With DFT (LDA), we obtain for Sn substituting for Ge (Sn$_{\mathrm{Ge}}$) in hexagonal Ni$_{2}$Ge (P6$_{3}$/mmc, hexagonal) (sublattice concentration 1/12) a D(E) averaged from about 0.4 eV below to about 0.4 eV above E$_{F}$ of 0.586 states/eV per atom.
With DFT-r2SCAN, we obtain for monoclinic BaMoW$_{2}$Se$_{3}$ (P2$_{1}$/m, monoclinic) a D(E) averaged from about 0.4 eV below to about 0.4 eV above E$_{F}$ of 0.388 states/eV per atom and an energy relative to the composition-weighted average of BaMo$_{3}$Se$_{3}$ and BaW$_{3}$Se$_{3}$ in their P63/m forms of -1.026 meV/atom.
Calculations on Ga substituting for Ir (Ga$_{\mathrm{Ir}}$) in CsCl-type IrAl (sublattice concentration 1/16) with r²SCAN+rVV10 yield a D(E) averaged from about 0.4 eV below to about 0.4 eV above E$_{F}$ of 0.294 states/eV per atom.
Calculations on neutral Ti on the Au site (Ti$_{\mathrm{Au}}$) in tetragonal Ti$_{4}$AuAg (P4/mmm, tetragonal) (simulation box of 24 atoms) with r²SCAN-L yield a D(E) averaged from about 0.4 eV below to about 0.4 eV above E$_{F}$ of 0.887 states/eV per atom.
With DFT-HSE06, we obtain for neutral Pd on the Hf site (Pd$_{\mathrm{Hf}}$) in tetragonal HfPd$_{4}$In$_{3}$ (I4/mmm, tetragonal) (simulation box of 32 atoms) a D(E) averaged from about 0.4 eV below to about 0.4 eV above E$_{F}$ of 0.276 states/eV per atom.
With TM, we obtain for a neutral Nb vacancy (V$_{\mathrm{Nb}}$) in tetragonal Nb$_{2}$Pt$_{9}$Au (P4/mmm, tetragonal) (simulation box of 24 atoms) a D(E) averaged from about 0.4 eV below to about 0.4 eV above E$_{F}$ of 0.766 states/eV per atom.
With vdW-DF, we obtain for monoclinic TiPt$_{3}$S$_{3}$Te$_{4}$Se (Cm, monoclinic) a D(E) averaged from about 0.4 eV below to about 0.4 eV above E$_{F}$ of 0.275 states/eV per atom.
With DFT-r2SCAN, we obtain for S substituting for Se (S$_{\mathrm{Se}}$) in tetragonal Nb$_{5}$Se$_{4}$ (I4/m, tetragonal) (sublattice concentration 1/12) a D(E) averaged from about 0.4 eV below to about 0.4 eV above E$_{F}$ of 0.525 states/eV per atom.
With DFT-HSE06, we obtain for a neutral V vacancy (site 5 of 5) in V12CuGe3 (Pmmm) (32-atom cell) a D(E) averaged from about 0.4 eV below to about 0.4 eV above E$_{F}$ of 0.773 states/eV per atom.
With DFT-r2SCAN, we obtain for Co substituting for Ru (Co$_{\mathrm{Ru}}$) in trigonal Ba$_{3}$SrRu$_{2}$O$_{9}$ (P-3m1, trigonal) (sublattice concentration 1/6) a D(E) averaged from about 0.4 eV below to about 0.4 eV above E$_{F}$ of 0.333 states/eV per atom, a spin polarization ratio near the Fermi energy of 71.26 %, a net spin magnetization integrated over the cell of 19 μB and a largest atomic spin magnetic moment of 3.162 μB.
Calculations on Cl substituting for N (site 4 of 4) in Hf5TiN6 (P2/m) (1 in 12) with DFT (LDA) yield a D(E) averaged from about 0.4 eV below to about 0.4 eV above E$_{F}$ of 0.341 states/eV per atom.
Calculations on the neutral H interstitial (H$_{\mathrm{i}}$) in tetragonal TiNb$_{2}$Cu (P4mm, tetragonal) (simulation box of 32 atoms) with DFT-PBEsol yield a D(E) averaged from about 0.4 eV below to about 0.4 eV above E$_{F}$ of 0.966 states/eV per atom.
With DFT-PBEsol, we obtain for a neutral Ba vacancy in BaAl2Sn2 (P4/nmm) (30-atom cell) a D(E) averaged from about 0.4 eV below to about 0.4 eV above E$_{F}$ of 0.348 states/eV per atom.
With DFT-r2SCAN, we obtain for Ag substituting for In (Ag$_{\mathrm{In}}$) in tetragonal Pt$_{9}$ZnIn$_{2}$ (P4/mmm, tetragonal) (sublattice concentration 1/4) a D(E) averaged from about 0.4 eV below to about 0.4 eV above E$_{F}$ of 0.763 states/eV per atom.
With DFT-PBEsol, we obtain for tetragonal UWN$_{4}$ (P4/mmm, tetragonal) a D(E) averaged from about 0.4 eV below to about 0.4 eV above E$_{F}$ of 0.418 states/eV per atom and an energy relative to the composition-weighted average of UN$_{2}$ and WN$_{2}$ in their Fm-3m forms of 75.52 meV/atom.
With r²SCAN+SOC, we obtain for a neutral Pt vacancy (V$_{\mathrm{Pt}}$) in rhombohedral Sc$_{4}$Pt$_{2}$AuAg (R-3m, rhombohedral) (simulation box of 32 atoms) a D(E) averaged from about 0.4 eV below to about 0.4 eV above E$_{F}$ of 0.673 states/eV per atom.